Simulation summary

DFT (PBEsol) predicts that Ca2Sc2O5 (C2/m) has a formation energy of -3.34 eV/atom.

DFT (PBEsol) gives CaRuN3 (No. 63) a formation energy of -0.25 eV/atom.

vdW-DF-cx predicts that Cs3TlF6 (No. 139) (remark: doubtful: it includes the strain energy of another functional's geometry) has a formation energy of -2.66 eV/atom.

MS1 gives SrNiSO6 (No. 149) a formation energy of -1.56 eV/atom.

MACE-MPA-0 (machine-learned potential) gives NdBi2O4Cl (No. 123) a formation energy of -2.15 eV/atom.

DFT (PBEsol) gives MnPd3PtNi3 (No. 115) (remark: doubtful) a formation energy of -0.04 eV/atom.

DFT (PBEsol) gives B4Al2PSb5 (No. 156) a formation energy of 0.24 eV/atom.

TM predicts that TiTaWCo (No. 216) has a formation energy of -0.11 eV/atom.